First-principles data

r²SCAN run on LaSnGe (space group Cmcm) finished: real part of the relative permittivity at 633 nm = -6.8, imaginary part of the dielectric constant at a wavelength of 633 nm = 18
r²SCAN run on Cu2Ag7 (space group I4/mmm) finished: real part of the relative permittivity at 633 nm = -15, imaginary part of the dielectric constant at a wavelength of 633 nm = 1.6
r2SCAN+rVV10 run on CaInBi2 (space group P4/mmm) finished: real part of the relative permittivity at 633 nm = -17, imaginary part of the dielectric constant at a wavelength of 633 nm = 14
r²SCAN run on Y2Pt6B (space group R-3m) finished: real part of the relative permittivity at 633 nm = 11, imaginary part of the dielectric constant at a wavelength of 633 nm = 30